First-principles data

α-quartz SiO2(10-10) with 7.6 vicinal silanols per nm², band of the symmetric C-H stretch of CH3 bonded to Si (3 modes per cell) at the reacting site after the step O-H* + SiMe3(NMe2) → O-SiMe3* + HNMe2, 1.3 nm² cell
functional: DFT-PBEsol
remark: not checked against measurements; the product may have lower forms
IR intensity per cell with the field normal to the surface: 6.5 km/mol